Crystal  Space group  System  Theory  Remark  Highest zone-center phonon frequency [cm-1]
chalcopyrite copper gallium telluride  -  -  HSE06  without LO-TO splitting  209
Fe5Sn  P-3m1, #164  -  PBEsol  without LO-TO splitting  302
Au2AgZn  P4/mmm, #123  at 12 GPa  HSE06  without LO-TO splitting  201
TaPd  P4/mmm, #123  -  HSE06  without LO-TO splitting  178